{"compound": "Mg3Se2S", "space_group": "No. 71", "method": "DFT-r2SCAN", "E_hull [meV/atom]": 18, "cohesive energy [eV/atom]": 3.71, "crystallographic density Dx [g/cm3]": 3.73}
{"compound": "Na4BeAlSi4O12Cl", "space_group": "I-4", "system": "electrons", "method": "HSE06 + SOC", "thermopower at room temperature for a doping level of 1e+18 cm⁻³ [uV/K]": -406, "thermopower at room temperature for a doping level of 1e+19 cm⁻³ [uV/K]": -215, "thermopower at room temperature for a doping level of 1e+20 cm⁻³ [uV/K]": -70}
{"compound": "Bi4InSe7", "space_group": "No. 164", "method": "PBEsol + SOC", "room-temperature resistivity [μΩ-cm]": 820.0}
{"compound": "NiMn2SnO6", "space_group": "P1", "method": "r²SCAN+U and HSE06", "static dielectric constant κ": 12.3}